Task: estimate the r2SCAN result for Mg2CdSn5O8 (Pm) (remark: doubtful: the gap is so narrow that the bands may be inverted).
Answer: electron effective mass 0.47 m_0

Task: estimate the PET-MAD-S 1.6 (machine-learned potential) result for orthorhombic ordered Si$_{0.5}$Ge$_{0.5}$ (Pmna) ((001) biaxial strain, ε = -3%).
Answer: mean atomic volume 20.7 A^3/atom